At the PBE0 level, Ba7Ca8Cu(O2)16 (space group P1) shows a mean atomic volume of 14.9 Å3/atom.